Calculated properties

a-InGaZnO₄ cooled at a rate of 3 × 10¹² K/s, Zn atom (bonded to 4 O; 3.95 Å from the defect) at an O vacancy (charge 0; the missing O was bonded to 2 In and 1 Ga; nearest metals Ga at 1.5 Å, In at 1.8 Å, In at 2.4 Å, Zn at 3.2 Å and Zn at 3.2 Å); r2SCAN (remark: not checked against measurements; a learned potential made the glass; with the core hole its sign may differ); initial-state Zn 1s binding-energy shift (relative to its element's mean in the defect-free film): 0.46 eV; initial-state Zn 1s binding-energy shift (relative to the same atom without the defect): 0.00 eV